| compound | symmetry | system | theory | result | expt. |
|---|---|---|---|---|---|
| Sr₂AlNbO₆ (strontium aluminum niobium oxide) | R3̄m, rhombohedral | - | r2SCAN meta-GGA | density 5.45 g/cm³; energy above competing phases 33 meV/atom; cohesive energy 6.33 eV/atom | - |
| SrB₂S₄ | R3̄, rhombohedral | - | r2SCAN meta-GGA | density 2.49 g/cm³; energy above competing phases 13 meV/atom; cohesive energy 4.80 eV/atom | - |
| LaCoGe₃ (lanthanum cobalt germanide) | I4mm, tetragonal | - | r2SCAN meta-GGA | density 7.43 g/cm³; cohesive energy 4.63 eV/atom; states at Fermi level 0.352 per eV per atom | - |
| ScNi₃ intermetallic | P6₃/mmc, hexagonal | - | r2SCAN meta-GGA | density 7.31 g/cm³; energy above competing phases 51 meV/atom; cohesive energy 4.85 eV/atom; states at Fermi level 0.78 per eV per atom | - |
| AsPSe3 | P21/c | - | r2SCAN+rVV10 | density 4.41 g/cm³; energy above competing phases 2 meV/atom; cohesive energy 3.04 eV/atom | - |
| Ti2CdN | P63/mmc | - | r2SCAN meta-GGA | density 6.47 g/cm³; energy above competing phases -16 meV/atom; cohesive energy 4.92 eV/atom; states at Fermi level 0.48 per eV per atom | - |
| LiTh2CCl2 | P-3m1 | - | r2SCAN meta-GGA | density 7.51 g/cm³; energy above competing phases 24 meV/atom; cohesive energy 5.37 eV/atom; states at Fermi level 0.32 per eV per atom | - |
| Na₂Sc₄Pd₅ intermetallic | I4/mmm, tetragonal | - | r2SCAN+rVV10 | density 5.84 g/cm³; energy above competing phases 46 meV/atom; cohesive energy 4.46 eV/atom; states at Fermi level 0.50 per eV per atom | - |
| SrPd₂P₂ (strontium palladium phosphide) | P4/nmm, tetragonal | - | r2SCAN meta-GGA | density 6.63 g/cm³; cohesive energy 4.20 eV/atom; states at Fermi level 0.512 per eV per atom | - |
| Rb₂PtCl₄ (rubidium platinum chloride) | P4/mmm, tetragonal | - | r2SCAN+rVV10 | density 3.87 g/cm³; energy above competing phases 28 meV/atom; cohesive energy 3.49 eV/atom | - |
| D019 YMg₃ | P6₃/mmc, hexagonal | - | r2SCAN meta-GGA | density 2.68 g/cm³; energy above competing phases 9 meV/atom; cohesive energy 2.40 eV/atom; states at Fermi level 0.76 per eV per atom | - |
| NaCl-type LaBi | - | - | r2SCAN+rVV10 | density 7.94 g/cm³; energy above competing phases -253 meV/atom; cohesive energy 4.69 eV/atom; states at Fermi level 0.08 per eV per atom | - |
| NiAsP | P2₁3, cubic | - | r2SCAN meta-GGA | density 6.24 g/cm³; energy above competing phases 32 meV/atom; cohesive energy 3.96 eV/atom; states at Fermi level 0.14 per eV per atom | - |
| Ca₄LaO₅ (calcium lanthanum oxide) | I4/mmm, tetragonal | - | r2SCAN meta-GGA | density 4.30 g/cm³; cohesive energy 5.77 eV/atom; states at Fermi level 0.126 per eV per atom | - |
| SrLa₂C₆ (strontium lanthanum carbide) | Fmmm, orthorhombic | - | r2SCAN+rVV10 | density 4.66 g/cm³; energy above competing phases 15 meV/atom; cohesive energy 6.55 eV/atom; states at Fermi level 0.22 per eV per atom | - |
| ZrSbH | P4/nmm, tetragonal | - | r2SCAN+rVV10 | density 7.53 g/cm³; energy above competing phases 109 meV/atom; cohesive energy 4.37 eV/atom; states at Fermi level 0.26 per eV per atom | - |
| TiSeCl | P2₁/m, monoclinic | - | r2SCAN+rVV10 | density 4.10 g/cm³; energy above competing phases 42 meV/atom; cohesive energy 4.59 eV/atom; states at Fermi level 0.26 per eV per atom | - |
| W₂B₄H | P3m1, trigonal | non-spin-polarized | r2SCAN meta-GGA | density 11.50 g/cm³; cohesive energy 6.37 eV/atom; states at Fermi level 0.203 per eV per atom | - |
| La₃Cu₄Ge₄ (lanthanum copper germanide) | Immm, orthorhombic | - | r2SCAN meta-GGA | density 7.32 g/cm³; energy above competing phases 49 meV/atom; cohesive energy 4.53 eV/atom; states at Fermi level 0.28 per eV per atom | - |
| Zr₄AuN₂ (zirconium gold nitride) | I4/mmm, tetragonal | - | r2SCAN meta-GGA | density 8.76 g/cm³; energy above competing phases 73 meV/atom; cohesive energy 6.41 eV/atom; states at Fermi level 0.51 per eV per atom | - |
| InGeBO5 | C2/c | - | r2SCAN meta-GGA | density 6.13 g/cm³; energy above competing phases 91 meV/atom; cohesive energy 5.35 eV/atom | - |
| UOTe | P4/nmm, tetragonal | - | HSE06 hybrid DFT | density 10.54 g/cm³ | density = 10.55 g/cm³ (tetragonal) |
| tetragonal rutile SnO₂ | - | - | r2SCAN meta-GGA | density 6.90 g/cm³; energy above competing phases -514 meV/atom; cohesive energy 4.85 eV/atom | density = 6.95 g/cm³ (298 K), cohesive energy = 1381.1 kJ/mol (standard enthalpy of atomisation at 298 K) |
| Cs2Pd2Pt | P3m1 | - | r2SCAN meta-GGA | density 5.41 g/cm³; energy above competing phases 8 meV/atom; cohesive energy 3.17 eV/atom; states at Fermi level 0.52 per eV per atom | - |